First-principles data

We ran TASK on r²SCAN geometries on Sb-substituted ZnTe (F-43m, Te-site dopant fraction 6.25%, dopant concentration 1.1×10²¹ cm⁻³) (periodic doping, neutral charge state, lattice vectors held at pristine r2SCAN+rVV10 values, SOC off) (remark: not checked against measurements) and found that its Sb p level centre in the valence band, measured from the valence-band maximum is -0.64 eV, its bottom of the Sb p level in the valence band (above the valence band edge) is -0.93 eV, its top of the Sb p level in the valence band above the valence band edge is -0.33 eV, its filling of the valence-band Sb p level is 100 % and its share on Sb of the Sb p level in the valence band is 31 %.